According to r2SCAN+rVV10, Na3GeTe3 [P21/c] has a ΔE(VB1–VB2) of 0.00 eV.
According to r2SCAN+rVV10, LaSbSrTe [R3m] has a ΔE(VB1–VB2) of 0.00 eV.
According to r2SCAN meta-GGA, Na3MoO3N [Pmn21] has a ΔE(VB1–VB2) of 0.00 eV.
At the r2SCAN+rVV10 level, Ca3SmSb3 [Cc] shows a ΔE(VB1–VB2) of 0.00 eV.
At the r2SCAN+rVV10 level, CsRbThCl6 [P-31c] shows a ΔE(VB1–VB2) of 0.00 eV.
According to r2SCAN meta-GGA, BaF5Tm [C2/c] has a ΔE(VB1–VB2) of 0.03 eV.
According to r2SCAN meta-GGA, Ba2Cu2TeSeF2 [P4mm] has a ΔE(VB1–VB2) of 0.00 eV.
According to r2SCAN+rVV10, AuCsI6 [P-1] has a ΔE(VB1–VB2) of 0.14 eV.
At the r2SCAN meta-GGA level, CaF8In2 [C2/m] shows a ΔE(VB1–VB2) of 0.05 eV.
According to r2SCAN+rVV10, RbTbCdBr6 [P-31c] has a ΔE(VB1–VB2) of 0.00 eV.
According to r2SCAN+rVV10, BiCs2Li [Cmcm] has a ΔE(VB1–VB2) of 0.00 eV.
According to r2SCAN+rVV10, C4H8N10O6 [P2_1/c] has a ΔE(VB1–VB2) of 0.00 eV.
According to r2SCAN+rVV10, C14H12ClNO [Pc] has a ΔE(VB1–VB2) of 0.00 eV.
According to r2SCAN meta-GGA, Bi4NbO8Br [Pbcn] has a ΔE(VB1–VB2) of 0.00 eV.
According to r2SCAN meta-GGA, CF2Y2 [P-3m1] has a ΔE(VB1–VB2) of 0.00 eV.
At the r2SCAN+rVV10 level, C12H8Cl5NO [P-1] shows a ΔE(VB1–VB2) of 0.05 eV.